Simulation summary

ωB97X-D3(BJ) predicts that gaseous GaH3(OH2)⁺ (doublet, cation of: aquatrihydridogallium) has a maximum H–Ga–O valence angle of 105 °.